At the PBEsol level, BeTe in P42/mnm shows a volume of 23.1 Å³/atom.
According to SCAN, cubic VPtGa in F-43m has a volume of 16.3 Å³/atom.